## zincblende MgSe
r2SCAN results
GH: 17.91 GPa
aggregate Young's modulus Y (VRH): 47.80 GPa
elastic stiffness c11: 61.49 GPa
elastic stiffness c12: 41.48 GPa
elastic stiffness c44: 26.43 GPa

## In2PAs (P-4m2)
GFN1-xTB (tight binding) results
GH: 18.89 GPa
aggregate Young's modulus Y (VRH): 51.31 GPa
structural energy difference relative to the P3m1 form: -10.98 meV per atom
Poisson's ratio νH in the Hill approximation: 0.358
Vickers hardness HV from an empirical formula: 2.852 GPa
vL (polycrystal): 4.089 km s⁻¹

## Sc2FeAl4Sn2 (I4/mmm)
MACE-MPA-0 (machine-learned potential) results
GH: 40.10 GPa
aggregate Young's modulus Y (VRH): 104.1 GPa
elastic stiffness c11: 151.4 GPa
elastic stiffness c12: 51.88 GPa
elastic stiffness c13: 46.40 GPa
elastic stiffness c33: 180.6 GPa

## TaVGe (Imma)
PET-OMat-S (machine-learned potential) results
GH: 76.95 GPa
aggregate Young's modulus Y (VRH): 202.8 GPa
Poisson's ratio νH in the Hill approximation: 0.318
vL (polycrystal): 5.121 km s⁻¹
transverse sound velocity vt of the polycrystalline aggregate: 2.645 km s⁻¹
elastic Debye temperature θD: 355.0 K